Calculations on the beta-gallium oxide (100) surface (film thickness 18.2 Å) with PBEsol yield an ionization potential (IP) of 7.07 eV.